Calculated properties

[r2SCAN meta-GGA] Sc4RhInGa2 (R-3m): position of the reflectivity dip = 560 nm, reflectivity at the dip = 45 %